First-principles data

Q: What does r2SCAN molecular dynamics give for a primary S recoil in MoS₂ (2H polytype, bonded to 3 Mo, 150-atom supercell at 0 K, r2SCAN+rVV10 lattice, recoil along [-1 0.24 0.76 0.03], 38° off a bond direction, passing 0.9 Å from the S atom 3.0 Å ahead)?
A: The peak kinetic energy of any non-PKA atom (6.91 eV recoil) is 1.1 eV, the peak kinetic energy of any non-PKA atom (9.95 eV recoil) is 1.4 eV, the peak kinetic energy of any non-PKA atom (11.9 eV recoil) is 1.6 eV, the peak kinetic energy of any non-PKA atom (14.3 eV recoil) is 1.9 eV, the peak kinetic energy of any non-PKA atom (17.2 eV recoil) is 2.1 eV and the peak kinetic energy of any non-PKA atom (18.8 eV recoil) is 2.2 eV.

Q: What does r2SCAN molecular dynamics give for a primary Si recoil in SiO₂ (α-quartz prototype, PKA CN = 4 (O), N = 180 atoms, T = 0 K, v_0 along [0.27 -1 0.73 -0.64], 49° to a PKA→neighbor bond, impact parameter b = 1.2 Å for O 3.3 Å downrange)?
A: The peak kinetic energy of any non-PKA atom (32.6 eV recoil) is 2.5 eV, the peak kinetic energy of any non-PKA atom (35.7 eV recoil) is 2.1 eV, the peak kinetic energy of any non-PKA atom (42.8 eV recoil) is 3.1 eV, the peak kinetic energy of any non-PKA atom (51.4 eV recoil) is 4.1 eV, the peak kinetic energy of any non-PKA atom (56.3 eV recoil) is 3.8 eV and the peak kinetic energy of any non-PKA atom (61.6 eV recoil) is 4.2 eV.